{"formula": "Ta2O5", "sg": "Cmmm", "case": "(010) surface, 19.5 Å film", "measured": "Ta2O5 (phase not stated): electron affinity = 3.3 eV", "xc": "revPBE", "electron affinity [eV]": 4.4}